formula  space group  functional  density [g cm⁻³]  mean nearest-neighbor separation [Å]  a [Å]  lattice parameter b [Å]  c lattice constant [Å]  conventional unit cell angle β [°]
Ge3HfSi2N8  No. 5  LDA  6.150  1.768  9.614  6.575  6.549  132.6